Simulation summary

Task: estimate the PBEsol+D3(BJ) result for the (311) face of antifluorite Mg₂Ge (Fm-3m) (thickness t = 17.3 Å).
Answer: calculated band-gap energy 0.00 eV
Measurements on bulk Mg2Ge (antifluorite, Fm-3m) find a band gap of 0.54 eV (298 K, indirect).